{"compound": "hexagonal molybdenum monocarbide (MoC)", "space_group": "P6̄m2", "system": "platinum diffusion via vacancies, replacing carbon, with a carbon-site vacancy as its partner", "method": "DFT (r2SCAN)", "remark": "not checked against measurements; the host rearranges differently round the pair and the lone vacancy", "impurity–vacancy binding energy (positive if attractive) [eV]": 1.05}
{"compound": "bulk ZnF2", "space_group": "P42/mnm", "system": "etch reaction ZnF2(s) + CH3COOH(g) → ZnF(CH3COO)(g) + HF(g)", "method": "HSE06-D3(BJ)//r2SCAN+rVV10", "remark": "only r2SCAN+rVV10 has a lab check's verdict", "ΔE_overall per atom removed [eV]": 2.36}